Compound & Space group & Method & Volume [Å³/atom] \\
\hline
Cu2HgSnS4 & I-42m & MACE-MPA-0 (machine-learned potential) & 22 \\
Ni$_2$Cu$_2$In$_3$ & Fmm2, No. 42 & PET-OMat-S (machine-learned potential) & 16 \\
tetragonal Nb₂WCrC₂ & P4mm & DFT (PBEsol) & 12 \\
CoNi$_2$ & P$\bar{3}$m1, No. 164 & WC & 10 \\
Zn$_2$Ge$_2$TeSe & Pm, No. 6 & HSE06 hybrid DFT & 22 \\
La2Y4Li5Ag & I4/mmm & PET-OMat-S (machine-learned potential) & 27 \\
MgZn3S4 & Cm & DFT (PBEsol) & 20 \\
Ni3Ag3Al2 & Pmm2 & EAM (force field) & 15 \\
Ti2Ni2GaBi & I-42d & DFT (PBEsol) & 16 \\
InBiTe2 & Cm & GAM & 41 \\
V$_6$AlFeN$_2$ & Amm2, No. 38 & DFT (PBEsol) & 11 \\
Fe$_6$AlGa$_2$B$_6$ & C2/m, No. 12 & MACE-MPA-0 (machine-learned potential) & 9 \\
PoSe3 & Im-3m & r2SCAN meta-GGA & 26 \\
Ba4Zn2N2AsP & Pm & HSE06 hybrid DFT & 26 \\
TaNb2Mo13 & P4/mmm & HISS & 16 \\
Ni$_5$Al & Pmmn, No. 59 & DFT (PBEsol) & 11 \\